{"compound": "CaFe2O4", "space_group": "R-3m", "system": "(11-20) surface", "method": "DFT (r2SCAN)", "E_surf [J m-2]": 0.88}
{"compound": "CaAuBi", "space_group": "No. 194", "system": "(101̄2) face", "method": "r2SCAN+rVV10", "work function φ [eV]": 3.73}
{"compound": "Fe₃MoO₆", "space_group": "No. 33", "method": "r2SCAN+U", "density [g/cm^3]": 5.34, "E_hull (compound itself excluded from the hull) [meV per atom]": 46}
{"compound": "VMn₃Pd₂", "space_group": "No. 65", "method": "DFT (r2SCAN)", "average volume per atom [Å^3/atom]": 14.7}
{"compound": "Li2Fe2Ru2O9", "space_group": "P-3c1", "system": "(10-14) surface", "method": "DFT (r2SCAN)", "E_surf [J m-2]": 1.39}
{"compound": "SbTeS", "space_group": "No. 12", "method": "optB86b-vdW", "calculated band gap E_g [eV]": 0.00}
{"compound": "Bi₂ZnFeTe₅", "space_group": "No. 13", "method": "r2SCAN+rVV10", "density [g/cm^3]": 6.84, "E_hull (compound itself excluded from the hull) [meV per atom]": 45, "cohesive energy per atom [eV atom⁻¹]": 2.94}
{"compound": "Ba2Sc2Te5", "space_group": "Cmc21", "method": "DFT (r2SCAN)", "average volume per atom [Å^3/atom]": 36.1}
{"compound": "CsPaSe₃", "space_group": "No. 194", "method": "HSEsol", "calculated min. direct gap [eV]": 1.46, "density [g/cm^3]": 5.88, "E_hull (compound itself excluded from the hull) [meV per atom]": -33}
{"compound": "Cs₄CuGaTe₄", "space_group": "No. 2", "method": "hybrid DFT (HSE06)", "calculated min. direct gap [eV]": 1.80}
{"compound": "IrCuSi₂", "space_group": "No. 12", "method": "DFT (r2SCAN)", "density [g/cm^3]": 9.27, "E_hull (compound itself excluded from the hull) [meV per atom]": 77, "cohesive energy per atom [eV atom⁻¹]": 5.48, "N(E_F) [per eV per atom]": 0.18}
{"compound": "SrMo₂SnAs₆", "space_group": "No. 2", "method": "DFT (r2SCAN)", "E_f [eV atom⁻¹]": -0.39}
{"compound": "Nb6Mn6Zn2GeSi3", "space_group": "P-6", "system": "(10-11) surface", "method": "DFT (r2SCAN)", "E_surf [J m-2]": 2.09}
{"compound": "CuGa3O5", "space_group": "C2/m", "method": "DFT (r2SCAN)", "density [g/cm^3]": 6.00, "E_hull (compound itself excluded from the hull) [meV per atom]": 35, "cohesive energy per atom [eV atom⁻¹]": 4.75}
{"compound": "perovskite copper(II) selenite", "method": "r2SCAN+U+rVV10", "bulk elastic modulus [GPa]": 75}
{"compound": "AgVF₇", "space_group": "No. 74", "system": "double counting: following, bands: pbesol, kelvin: 600", "method": "PBEsol+DMFT at 600 K", "magnetic-ion character at the poorer band edge in DMFT, set to 0 if gapless or if a wide band determines the gap [%]": 3}